Computed values

Q: What does scalar-relativistic Hartree-Fock give for an isolated pair of neutral Al and Rh atoms (lowest electronic state found, classical scattering by the repulsive part of the potential, by centre-of-mass energy) (remark: not checked against measurements)?
A: The momentum-transfer cross section (at 100 eV) is 3.62 Å², the momentum-transfer cross section (at 300 eV) is 2.19 Å², the momentum-transfer cross section (at 1000 eV) is 1.09 Å² and the momentum-transfer cross section (at 3000 eV) is 0.522 Å².

Task: estimate the scalar-relativistic r²SCAN result for an isolated neutral S–Re atom pair (lowest-lying state found, classical elastic scattering, repulsive part of the interaction, vs. relative kinetic energy) (remark: not checked against measurements).
Answer: momentum-transfer cross section (at 100 eV) 4.00 Å², momentum-transfer cross section (at 300 eV) 2.52 Å², momentum-transfer cross section (at 1000 eV) 1.34 Å² and momentum-transfer cross section (at 3000 eV) 0.690 Å²

Task: estimate the scalar-relativistic MP2 result for an isolated neutral Ti–Bi atom pair (lowest-lying state found, classical elastic scattering, repulsive part of the interaction, vs. relative kinetic energy) (remark: not checked against measurements).
Answer: momentum-transfer cross section (at 100 eV) 5.06 Å², momentum-transfer cross section (at 300 eV) 3.10 Å², momentum-transfer cross section (at 1000 eV) 1.66 Å² and momentum-transfer cross section (at 3000 eV) 0.878 Å²

Task: estimate the scalar-relativistic PBE0 result for an isolated pair of neutral Sc and Ru atoms (lowest electronic state found, classical scattering by the repulsive part of the potential, by centre-of-mass energy) (remark: not checked against measurements).
Answer: momentum-transfer cross section (at 100 eV) 3.62 Å², momentum-transfer cross section (at 300 eV) 2.36 Å², momentum-transfer cross section (at 1000 eV) 1.33 Å² and momentum-transfer cross section (at 3000 eV) 0.670 Å²

Q: What does scalar-relativistic Hartree-Fock give for an isolated pair of neutral B and La atoms (lowest electronic state found, classical scattering by the repulsive part of the potential, by centre-of-mass energy) (remark: not checked against measurements)?
A: The momentum-transfer cross section (at 100 eV) is 2.95 Å², the momentum-transfer cross section (at 300 eV) is 1.61 Å², the momentum-transfer cross section (at 1000 eV) is 0.734 Å² and the momentum-transfer cross section (at 3000 eV) is 0.311 Å².

Q: What does scalar-relativistic CCSD(T) give for an isolated neutral Se–Pd atom pair (lowest-lying state found, classical elastic scattering, repulsive part of the interaction, vs. relative kinetic energy) (remark: not checked against measurements)?
A: The momentum-transfer cross section (at 100 eV) is 4.44 Å², the momentum-transfer cross section (at 300 eV) is 2.92 Å², the momentum-transfer cross section (at 1000 eV) is 1.61 Å² and the momentum-transfer cross section (at 3000 eV) is 0.846 Å².

Q: What does scalar-relativistic CCSD(T) give for an isolated neutral Y–Pd atom pair (lowest-lying state found, classical elastic scattering, repulsive part of the interaction, vs. relative kinetic energy) (remark: not checked against measurements)?
A: The momentum-transfer cross section (at 100 eV) is 4.59 Å², the momentum-transfer cross section (at 300 eV) is 3.03 Å², the momentum-transfer cross section (at 1000 eV) is 1.76 Å² and the momentum-transfer cross section (at 3000 eV) is 0.929 Å².

Q: What does scalar-relativistic Hartree-Fock give for an isolated pair of neutral Ar and Ti atoms (lowest electronic state found, classical scattering by the repulsive part of the potential, by centre-of-mass energy) (remark: not checked against measurements)?
A: The momentum-transfer cross section (at 100 eV) is 3.61 Å², the momentum-transfer cross section (at 300 eV) is 2.00 Å², the momentum-transfer cross section (at 1000 eV) is 0.948 Å² and the momentum-transfer cross section (at 3000 eV) is 0.422 Å².

Task: estimate the scalar-relativistic Hartree-Fock result for an isolated neutral N–I atom pair (lowest-lying state found, classical elastic scattering, repulsive part of the interaction, vs. relative kinetic energy) (remark: not checked against measurements).
Answer: momentum-transfer cross section (at 100 eV) 3.22 Å², momentum-transfer cross section (at 300 eV) 1.84 Å², momentum-transfer cross section (at 1000 eV) 0.874 Å² and momentum-transfer cross section (at 3000 eV) 0.386 Å²

Task: estimate the scalar-relativistic MP2 result for an isolated neutral B–Y atom pair (lowest-lying state found, classical elastic scattering, repulsive part of the interaction, vs. relative kinetic energy) (remark: not checked against measurements).
Answer: momentum-transfer cross section (at 100 eV) 2.42 Å², momentum-transfer cross section (at 300 eV) 1.35 Å², momentum-transfer cross section (at 1000 eV) 0.597 Å² and momentum-transfer cross section (at 3000 eV) 0.247 Å²

Task: estimate the scalar-relativistic Hartree-Fock result for an isolated neutral In–Au atom pair (lowest-lying state found, classical elastic scattering, repulsive part of the interaction, vs. relative kinetic energy) (remark: not checked against measurements).
Answer: momentum-transfer cross section (at 100 eV) 5.84 Å², momentum-transfer cross section (at 300 eV) 3.81 Å², momentum-transfer cross section (at 1000 eV) 2.18 Å² and momentum-transfer cross section (at 3000 eV) 1.23 Å²

Task: estimate the scalar-relativistic r²SCAN result for an isolated neutral Se–I atom pair (lowest-lying state found, classical elastic scattering, repulsive part of the interaction, vs. relative kinetic energy) (remark: not checked against measurements).
Answer: momentum-transfer cross section (at 100 eV) 5.19 Å², momentum-transfer cross section (at 300 eV) 3.21 Å², momentum-transfer cross section (at 1000 eV) 1.77 Å² and momentum-transfer cross section (at 3000 eV) 0.923 Å²

Task: estimate the scalar-relativistic PBE0 result for an isolated neutral Li–Ga atom pair (lowest-lying state found, classical elastic scattering, repulsive part of the interaction, vs. relative kinetic energy) (remark: not checked against measurements).
Answer: momentum-transfer cross section (at 100 eV) 1.63 Å², momentum-transfer cross section (at 300 eV) 0.823 Å², momentum-transfer cross section (at 1000 eV) 0.324 Å² and momentum-transfer cross section (at 3000 eV) 0.124 Å²

Task: estimate the scalar-relativistic CCSD(T) result for an isolated neutral Co–Ni atom pair (lowest-lying state found, classical elastic scattering, repulsive part of the interaction, vs. relative kinetic energy) (remark: not checked against measurements; less sure, as one determinant describes the pair poorly).
Answer: momentum-transfer cross section (at 100 eV) 3.16 Å², momentum-transfer cross section (at 300 eV) 1.97 Å², momentum-transfer cross section (at 1000 eV) 1.06 Å² and momentum-transfer cross section (at 3000 eV) 0.565 Å²

Task: estimate the scalar-relativistic ωB97M-V result for an isolated pair of neutral N and Co atoms (lowest electronic state found, classical scattering by the repulsive part of the potential, by centre-of-mass energy) (remark: not checked against measurements).
Answer: momentum-transfer cross section (at 100 eV) 1.83 Å², momentum-transfer cross section (at 300 eV) 1.10 Å², momentum-transfer cross section (at 1000 eV) 0.550 Å² and momentum-transfer cross section (at 3000 eV) 0.231 Å²

Task: estimate the scalar-relativistic CCSD(T) result for an isolated neutral Fe–Bi atom pair (lowest-lying state found, classical elastic scattering, repulsive part of the interaction, vs. relative kinetic energy) (remark: not checked against measurements; less sure, as one determinant describes the pair poorly).
Answer: momentum-transfer cross section (at 100 eV) 4.88 Å² and momentum-transfer cross section (at 300 eV) 3.08 Å²